Calculated properties

When substitutional Cl on the Te site (site 3 of 3) in Ag<sub>2</sub>AlTe<sub>3</sub> (Cc) (1 of 18 replaced) is calculated with DFT-r2SCAN, the ΔE<sub>sub</sub> is -1.47 eV. When substitutional Hf on the Nb site in TaNbMoP<sub>3</sub> (Amm2) (1 of 5 replaced) is calculated with BEEF-vdW (remark: doubtful: it includes the strain energy of another functional's geometry), the ΔE<sub>sub</sub> is -0.26 eV. When substitutional Al on the Si site (4-fold site) in SrRuSi<sub>3</sub> (I4mm) (1 of 27 replaced) is calculated with DFT-PBEsol, the ΔE<sub>sub</sub> is 0.33 eV. When Al substituting for Ga in Ba2GaBi5 (I4mm) (1 in 4) is calculated with SG4 (remark: doubtful), the ΔE<sub>sub</sub> is 0.42 eV. When Bi substituting for Al (site 1 of 2) in Al4Zr2C5 (R-3m) (1 in 12) is calculated with DFT (LDA) (remark: doubtful: it includes the strain energy of another functional's geometry), the ΔE<sub>sub</sub> is 4.17 eV. We ran optB88-vdW on the point defect Rh$_\text{Cu}$ (site 1 of 2) in kesterite-type CZGS (1 in 10) (remark: doubtful: it includes the strain energy of another functional's geometry) and found that its ΔE<sub>sub</sub> is 1.69 eV. When substitutional P on the O site (site 1 of 4) in vesignieite BaH<sub>2</sub>Cu<sub>3</sub>V<sub>2</sub>O<sub>10</sub> (C2/m) (1 of 20 replaced) is calculated with optB88-vdW (remark: not the ground state; doubtful: it includes the strain energy of another functional's geometry), the ΔE<sub>sub</sub> is 3.65 eV. We ran PET-OMat-S+D3(BJ) (machine-learned potential) on substitutional Ge on the As site in Ba<sub>2</sub>ScAsO<sub>6</sub> (Fm-3m) (1 of 4 replaced) and found that its ΔE<sub>sub</sub> is -0.14 eV. We ran SCAN+rVV10 on substitutional Sb on the Ga site in GaN (1 of 18 replaced) (remark: doubtful: it includes the strain energy of another functional's geometry) and found that its ΔE<sub>sub</sub> is 4.84 eV. We ran DFT (LDA) on substitutional Sb on the Si site in InSiS<sub>3</sub> (P-31m) (1 of 6 replaced) (remark: doubtful: it includes the strain energy of another functional's geometry) and found that its ΔE<sub>sub</sub> is 2.15 eV. When substitutional Si on the Al site in D0c Pt<sub>3</sub>Al (1 of 8 replaced) is calculated with DFT-r2SCAN, the ΔE<sub>sub</sub> is 0.96 eV. When substitutional Cl on the Se site in Cu<sub>2</sub>CdSnS<sub>2</sub>Se<sub>2</sub> (Fmm2) (1 of 8 replaced) is calculated with PET-OMat-S (machine-learned potential), the ΔE<sub>sub</sub> is -0.25 eV. When Ni substituting for In in InNbO4 (P2/c) (1 in 4) is calculated with DFT-r2SCAN, the ΔE<sub>sub</sub> is 3.38 eV. When substitutional Pb on the Pt site in pyrite-type PtN<sub>2</sub> (1 of 16 replaced) is calculated with mBEEF (remark: doubtful: it includes the strain energy of another functional's geometry), the ΔE<sub>sub</sub> is 3.08 eV. When substitutional Sb on the Si site in Cd<sub>4</sub>SiSe<sub>6</sub> (Cc) (1 of 4 replaced) is calculated with DFT-PBEsol, the ΔE<sub>sub</sub> is 1.89 eV. When Na substituting for Zn in ilmenite-type ZnSiO3 (R-3) (1 in 8) is calculated with PET-OMat-S (machine-learned potential), the ΔE<sub>sub</sub> is 0.18 eV. When substitutional C on the N site (site 1 of 3) in In<sub>2</sub>NP (P3m1) (1 of 9 replaced) is calculated with DFT (LDA) (remark: doubtful: it includes the strain energy of another functional's geometry), the ΔE<sub>sub</sub> is 2.83 eV. We ran DFT-PBEsol on substitutional Ru on the Fe site in Ni<sub>3</sub>Fe (P6<sub>3</sub>/mmc) (1 of 6 replaced) and found that its ΔE<sub>sub</sub> is 0.82 eV. When substitutional Ga on the Al site in Co<sub>2</sub>AlGe (Fm-3m) (1 of 8 replaced) is calculated with DFT-PBEsol, the ΔE<sub>sub</sub> is 0.69 eV. We ran r2SCAN+SOC on substitutional P on the C site in a sheet of Nb<sub>2</sub>CSe<sub>2</sub> (1 of 9 replaced) (remark: doubtful: it includes the strain energy of another functional's geometry) and found that its ΔE<sub>sub</sub> is 0.05 eV. We ran DFT-PBEsol on substitutional Y on the Ba site in cubic perovskite BaNbO<sub>3</sub> (1 of 8 replaced) (remark: doubtful) and found that its ΔE<sub>sub</sub> is 1.62 eV. When substitutional Bi on the Pt site in Zr<sub>2</sub>PtS<sub>6</sub> (P-3m1) (1 of 4 replaced) is calculated with r2SCAN+D3(BJ), the ΔE<sub>sub</sub> is 1.28 eV. We ran BLYP on substitutional Sb on the Sn site (next to 2 Ge and 2 Sn) in ordered Sn<sub>0.5</sub>Ge<sub>0.25</sub>Si<sub>0.25</sub> (I2<sub>1</sub>2<sub>1</sub>2<sub>1</sub>) (1 of 16 replaced) (remark: doubtful: it includes the strain energy of another functional's geometry) and found that its ΔE<sub>sub</sub> is 0.07 eV. We ran DFT-HSE06 on substitutional Sb on the Hg site in MgHgZnS<sub>3</sub> (C2) (1 of 5 replaced) (remark: doubtful: it includes the strain energy of another functional's geometry) and found that its ΔE<sub>sub</sub> is 1.96 eV. We ran BEEF-vdW on substitutional Mg on the Cu site in CaCu<sub>2</sub>O<sub>3</sub> (Pmmn) (1 of 16 replaced) (remark: doubtful: it includes the strain energy of another functional's geometry) and found that its ΔE<sub>sub</sub> is -3.55 eV. When substitutional Ca on the Y site in Y<sub>2</sub>Mo<sub>2</sub>O<sub>7</sub> (Fd-3m) (1 of 8 replaced) is calculated with r2SCAN+D3(BJ)-ATM (remark: doubtful: it includes the strain energy of another functional's geometry), the ΔE<sub>sub</sub> is 1.21 eV. When substitutional Al on the Sn site (site 1 of 4) in ordered SnS<sub>0.5</sub>Se<sub>1.5</sub> (P3m1) (1 of 12 replaced) is calculated with TM (remark: doubtful: it includes the strain energy of another functional's geometry), the ΔE<sub>sub</sub> is -0.06 eV. When substitutional Ir on the Pt site in Ca<sub>2</sub>RhPt<sub>3</sub> (R-3m) (1 of 12 replaced) is calculated with SOGGA, the ΔE<sub>sub</sub> is 0.72 eV. We ran DFT-r2SCAN on substitutional Al on the Ga site in orthorhombic LaGaO<sub>3</sub> (1 of 8 replaced) and found that its ΔE<sub>sub</sub> is -3.15 eV. We ran r2SCAN+D3(BJ)-ATM on substitutional Bi on the As site in Ga<sub>3</sub>PAsSb (P-4m2) (1 of 4 replaced) and found that its ΔE<sub>sub</sub> is 1.20 eV. We ran PET-OMAD-S (machine-learned potential) on substitutional Ir on the In site (6-fold site) in Ni<sub>2</sub>In<sub>3</sub> (P-3m1) (1 of 18 replaced) and found that its ΔE<sub>sub</sub> is 1.42 eV. We ran PET-OMat-S (machine-learned potential) on Hf substituting for Pu in PuRu2Si2 (I4/mmm) (1 in 5) and found that its ΔE<sub>sub</sub> is 0.52 eV.